Simulation summary

| formula | symmetry | case | method | result |
|---|---|---|---|---|
| ordered W$_{0.25}$Mo$_{0.75}$ | P2/m | under uniaxial strain of -1.2% in the [001] direction | DFT (r2SCAN) | largest W–ligand distance in the first coordination shell 2.746 Å; ⟨ε$_{⊥}$⟩ 0.351 % |
| ordered W$_{0.5}$Mo$_{0.5}$SSe | Cm | under uniaxial strain of +2.4% in the [001] direction | PBE+D3(BJ) | largest W–ligand distance in the first coordination shell 2.546 Å; ⟨ε$_{⊥}$⟩ -0.533 % |
| WGeSi | Cmcm | under uniaxial strain of -1.6% in the [100] direction | DFT-LDA | largest W–ligand distance in the first coordination shell 2.712 Å; ⟨ε$_{⊥}$⟩ 0.245 % |
| WHfO$_{5}$ | Pmn2$_{1}$ | ε$_{biax}$ = -1% in the (010) plane | DFT-LDA | largest W–ligand distance in the first coordination shell 2.115 Å; strain component in the direction normal to (010) 0.511 % |
| WMo3Te8 | Imm2 | -2.4% uniaxial strain along [010] | rev-vdW-DF2 | largest W–ligand distance in the first coordination shell 2.734 Å; ⟨ε$_{⊥}$⟩ 0.227 % |
| ordered W$_{0.75}$Mo$_{0.25}$Ge$_{0.75}$Si$_{1.25}$ | Cm | under uniaxial strain of +0.8% in the [001] direction | DFT (PBE) | largest W–ligand distance in the first coordination shell 2.761 Å; ⟨ε$_{⊥}$⟩ -0.111 % |
| TiWO$_{4}$ | Cmmm | under uniaxial strain of +3% in the [001] direction | DFT (PBEsol) | largest W–ligand distance in the first coordination shell 2.022 Å; ⟨ε$_{⊥}$⟩ -0.940 % |
| ordered W$_{0.25}$Mo$_{0.75}$S$_{2}$ | Pmm2 | ε$_{biax}$ = +1.5% in the (010) plane | r2SCAN+D3(BJ) | largest W–ligand distance in the first coordination shell 2.414 Å; strain component in the direction normal to (010) -0.556 % |
| WCS | C2/m | at p = 5 GPa | DFT (r2SCAN) | largest W–ligand distance in the first coordination shell 2.180 Å; volumetric strain -2.017 % |
| ReMoW$_{2}$Te$_{8}$ | Pm | under uniaxial strain of +1.6% in the [100] direction | PBE+D3(BJ) | largest W–ligand distance in the first coordination shell 2.871 Å; ⟨ε$_{⊥}$⟩ -0.514 % |
| MoW$_{2}$S$_{6}$ | Cm | ε$_{biax}$ = -1.2% in the (001) plane | PBE+D3(BJ) | largest W–ligand distance in the first coordination shell 2.411 Å; strain component in the direction normal to (001) 0.327 % |
| W$_{3}$Ge$_{2}$Si$_{4}$ | Fmm2 | - | DFT (PBEsol) | largest W–ligand distance in the first coordination shell 2.704 Å |